{"formula": "reaction Ti(CH3CH(CH3)O)3* → Ti(CH3CH(CH3)O)2* + CH3CH(CH3)O* on Al-terminated γ-TiAl(110)", "xc": "rev-vdW-DF2", "remark": "the program warned about an electronic state", "Ti-O bond length in the transition state (breaking bond) [Å]": 3.06, "magnitude of the imaginary vibrational wavenumber at the saddle point, slab kept rigid [cm⁻¹]": 115, "net Bader charge of the adsorbate at the transition state [e]": -1.45, "E_ZPE(TS) − E_ZPE(IS) [eV]": -0.03}
{"formula": "reaction Ti(CH3CH(CH3)O)2(NH)* → Ti(CH3CH(CH3)O)(NH)* + CH3CH(CH3)O* on N/Ti-terminated TiN(100)", "xc": "rev-vdW-DF2", "Ti-O bond length in the transition state (breaking bond) [Å]": 3.00, "magnitude of the imaginary vibrational wavenumber at the saddle point, slab kept rigid [cm⁻¹]": 93, "net Bader charge of the adsorbate at the transition state [e]": -0.82, "E_ZPE(TS) − E_ZPE(IS) [eV]": -0.04}
{"formula": "dissociation of Ti(CH3CH(CH3)O)* into Ti* and CH3CH(CH3)O* on Al-terminated Al3Ti(110)", "xc": "rev-vdW-DF2", "remark": "the program warned about an electronic state", "Ti-O bond length in the transition state (breaking bond) [Å]": 2.79, "magnitude of the imaginary vibrational wavenumber at the saddle point, slab kept rigid [cm⁻¹]": 91, "net Bader charge of the adsorbate at the transition state [e]": -0.40, "E_ZPE(TS) − E_ZPE(IS) [eV]": -0.03}